1. a-In-Ga-O (cation ratio In:Ga = 1:2), Ga atom (bonded to 5 O at 1.84 to 2.00 Å), undefected host, quenched structure no. 5: LAK on r²SCAN geometries (remark: such values missed their lab check; a learned potential made the glass) nuclear quadrupole coupling constant C_Q of ⁷¹Ga -15.7 MHz
2. rutile GeO₂, boron-for-oxygen substitution: r²SCAN with HSE06 band edges (remark: the host's gap may be too narrow) trap level E_t − E_v (3+/+) 3.00 eV, trap depth E_c − E_t (3+/+) 0.75 eV
3. amorphous InGaZnO_x (In/Ga/Zn molar ratio 2/1/1), O atom (bonded to 3 In and 1 Ga; 2.76 Å from the defect) at an O vacancy (charge +2; the missing O was bonded to 2 In and 1 Ga; nearest metals In at 2.0 Å, In at 2.3 Å, Ga at 2.5 Å, In at 3.1 Å and In at 3.4 Å): LAK on r²SCAN geometries (remark: such values missed their lab check; a learned potential made the glass; includes a lasting rearrangement of the glass) electric quadrupole coupling constant C_Q of the O-17 nucleus -2.56 MHz
4. lanthanum and molybdenum co-doped tetragonal-phase Hf₀.₅Zr₀.₅O₂ (P42/nmc), at 12.5% and 6.25% of cation sites, respectively, no applied stress, one SQS realization with cell contents Hf₁₃Zr₁₃La₄Mo₂O₆₄: r²SCAN+rVV10 (remark: the tetragonal cell is distorted, and is tetragonal only on average) effective coordination number of lanthanum 7.6, average bond length l_av of La 2.425 angstrom, effective coordination number of hafnium 6.3, average bond length l_av of Hf 2.127 angstrom, effective coordination number of zirconium 6.5, average bond length l_av of Zr 2.148 angstrom